Simulation summary

With DD-PBE0 on HSE06 geometries, we obtain for Ge on Si's site next to interstitial C in diamond cubic Si (Fd-3m) (charge -1, spin 1/2, about Cs symmetry, nucleus: Si with 1 C at 1.76 Å and 2 Si at 2.28 Å, with the most spin) an atomic spin population (Voronoi partitioning) of 0.345 electrons.
Calculations on the O-O pair (O_{C}–O_{C}) in 4H-SiC (4H polytype, charge +1, spin 1/2, on the hexagonal site of C and the hexagonal site of C, about C1 symmetry, nucleus: Si with 4 C at 1.87 to 1.88 Å, 3.01 Å from the atom with the most spin) with DD-PBE0 on HSE06 geometries (remark: this charge is never the stable one) yield an atomic spin population (Voronoi partitioning) of 0.029 electrons.
Calculations on P replacing O (P_{O}) in baddeleyite-type HfO₂ (charge +2, spin 1/2, on the O site with 3 Hf at a mean 2.08 Å, about C1 symmetry, nucleus: P with 1 O at 1.69 Å and 3 Hf at 2.50 to 2.82 Å, part of the defect and with the most spin) with PBEsol on HSE06 geometries (remark: this charge is never the stable one) yield an atomic spin population (Voronoi partitioning) of 0.513 electrons.
With HSE06 hybrid DFT, we obtain for a vacancy of Si in β-Si3N4 (P63/m) (charge -3, spin 1/2, about Cs symmetry, nucleus: Si with 4 N at 1.65 to 1.78 Å, part of the defect, 1.65 Å from the atom with the most spin) an atomic spin population (Voronoi partitioning) of 0.005 electrons, a s contribution to the site's PAW-sphere spin magnetisation of -0.003 electrons, a Np↑ − Np↓ in the atom's PAW sphere of -0.005 electrons and a Nd↑ − Nd↓ in the atom's PAW sphere of 0.009 electrons.
Calculations on the Sn-O pair (Sn_{Si}–Oᵢ) in quartz (SiO₂) (No. 154) (charge +1, spin 1/2, about C1 symmetry, nucleus: Si with 4 O at 1.59 to 1.62 Å, 5.17 Å from the atom with the most spin) with DD-PBE0 on HSE06 geometries yield an atomic spin population (Voronoi partitioning) of 0.000 electrons.
With PBEsol on HSE06 geometries, we obtain for F on O's site next to a vacancy of Si in Si2N2O (Cmc21) (charge -2, spin 1/2, about C1 symmetry, nucleus: Si with 1 O at 1.63 Å and 3 N at 1.68 to 1.76 Å, 1.68 Å from the atom with the most spin, mean of 2 alike) an atomic spin population (Voronoi partitioning) of 0.008 electrons.
Calculations on a native Ge interstitial (Geᵢ) in zinc-blende SiGe (an ordered alloy, charge +1, spin 1/2, about Cs symmetry, nucleus: Si with 4 Ge at 2.40 to 2.41 Å, 4.62 Å from the atom with the most spin) with r2SCAN on HSE06 geometries (remark: this charge is never the stable one) yield an atomic spin population (Voronoi partitioning) of 0.036 electrons.
Calculations on the N-vacancy pair (N_{As}–V_{Ga}) in zinc-blende GaAs (charge -1, spin 1, about Cs symmetry, nucleus: Ga with 4 As at 2.44 to 2.47 Å, 2.44 Å from the atom with the most spin, mean of 2 alike) with r2SCAN on HSE06 geometries yield an atomic spin population (Voronoi partitioning) of 0.011 electrons.